Calculations on ScNi₄Cu (F4̄3m, No. 216) with HISS yield a theoretical band gap of 0.0 eV. Calculations on ZrCu₃ (P6₃/mmc, No. 194) with AM05 yield a mean atomic volume of 14 Å3/atom. With PBEsol, we obtain for Sr₃Ca₃Ag₄Zn₂ (C2/m, No. 12) a bulk modulus B of 35 GPa. Calculations on GaAl₃Sb₃As (Pmm2, No. 25) (ε_biax = +1.5% in the (100) plane) with r2SCAN (remark: without LO-TO splitting) yield an ω_max(Γ) of 339 1/cm.